Simulation summary

We ran BLYP on spinel In2CdO4 (uniaxial [001] strain of -1%) and found that its calculated smallest valence-to-conduction band gap at the same k-point is 1.225 eV.
When ZnCd4MgSe6 in P3m1, #156 is calculated with LDA, the V/N is 26 Å^3/atom.
We ran Tersoff (force field) on Ge2Si in I41/amd and found that its V/N is 22 Å^3/atom.
When IrCoLuGe2 in I-4m2, #119 (under biaxial strain of +0.75% in the (001) plane) is calculated with r2SCAN, the perpendicular strain ε⊥ along the (001) normal is -0.592 %.